Formula	Functional	Remark	GB energy [J/m²]
Σ5 (210)[001] symmetric tilt grain boundary in C11b MoSi2	PBEsol	not checked against measurements	1.729